{"formula": "niobium pentachloride", "sg": "C2/m, No. 12", "xc": "optB88-vdW//rev-vdW-DF2", "remark": "has imaginary modes; on a k-mesh that can miss the band edges", "calculated band gap [eV]": 2.13, "experiment": "band gap 2.7 eV"}
{"formula": "t-phase HfO2 (P42/nmc) with 6.25% Sr (cation-site basis) and 3.12% compensating O vacancies (O-site basis)", "case": "no applied stress, one SQS realization with cell contents Hf30Sr2O62", "xc": "DFT-PBEsol", "remark": "not checked against measurements; the tetragonal cell is distorted, and is tetragonal only on average", "calculated band gap (counting any defect levels) [eV]": 4.20}
{"formula": "zinc blende AlN with Lu on 16.7% of the cation sites", "case": "stress-free, one quasi-random Al40Lu8N48 cell", "xc": "HSE06 on r2SCAN+rVV10 geometries", "remark": "this method missed its lab check", "calculated band gap (counting any defect levels) [eV]": 4.20}
{"formula": "antipolar Pbca phase of Hf0.5Zr0.5O2 with Al and Ta substituted on 12.5% and 12.5% of the cation sites, respectively", "case": "no applied stress, one SQS realization with cell contents Hf12Zr12Al4Ta4O64", "xc": "DFT-r2SCAN", "remark": "not checked against measurements", "calculated band gap (counting any defect levels) [eV]": 3.89}
{"formula": "layered hexagonal phase of GaN containing calcium at 16.7% and tantalum at 8.33% of the cation sites, constrained to stay flat", "case": "no applied stress, one SQS realization with cell contents Ga36Ca8Ta4N48", "xc": "DFT (LDA)", "remark": "the same calculation in HSE06 missed its lab check", "calculated band gap (counting any defect levels) [eV]": 1.37}
{"formula": "anatase TiO2 with 1 Sn for Ti in 8 formula units", "case": "(001) film at -2% biaxial strain, space group P-42m", "xc": "DD-PBE0 on r2SCAN+rVV10 geometries", "remark": "not checked against measurements; its symmetry isn't settled", "calculated band gap [eV]": 3.90}
{"formula": "zinc blende GaN with Zn on 12.5% of the cation sites and Hf on 12.5% of the cation sites", "case": "stress-free, one quasi-random Ga36Zn6Hf6N48 cell", "xc": "HSE06 on r2SCAN+rVV10 geometries", "remark": "this method missed its lab check", "calculated band gap (counting any defect levels) [eV]": 2.66}
{"formula": "polar Pca2₁ ZrO2 containing Tm on 18.8% of cation sites together with compensating O-site vacancies on 4.69% of O sites", "case": "no applied stress, one SQS realization with cell contents Zr26Tm6O61", "xc": "DFT-HSE06", "remark": "not checked against measurements; the polar phase is strongly distorted; 4f levels left out", "calculated band gap (counting any defect levels) [eV]": 5.20}
{"formula": "monoclinic (P21/c) HfO2 with Lu on 3.12% of the cation sites and Nb on 3.12% of the cation sites", "case": "stress-free, one quasi-random Hf30LuNbO64 cell", "xc": "HSE06 on r2SCAN+rVV10 geometries", "remark": "not checked against measurements", "calculated band gap (counting any defect levels) [eV]": 4.53}
{"formula": "TiO2 in the rutile structure", "case": "(101) film, in-plane lattice fixed 50% of the way from stress-free to that of IrO2, P21/c structure", "xc": "DD-PBE0 on r2SCAN+rVV10 geometries", "remark": "not checked against measurements", "calculated band gap [eV]": 3.02}
{"formula": "Ge-substituted ZrO2 in the antipolar orthorhombic Pbca structure (3.12% of cation sites) with uncompensated vacancies on 1.56% of the O sublattice", "case": "no applied stress, one SQS realization with cell contents Zr31GeO63", "xc": "DFT-r2SCAN", "remark": "not checked against measurements", "calculated band gap (counting any defect levels) [eV]": 2.98}
{"formula": "wurtzite GaN containing 33.3 at.% yttrium relative to total cations", "case": "(0001) film, +1% epitaxial strain, one Ga32Y16N48 SQS supercell", "xc": "DFT-r2SCAN", "remark": "the same calculation in HSE06 missed its lab check", "calculated band gap (counting any defect levels) [eV]": 2.18}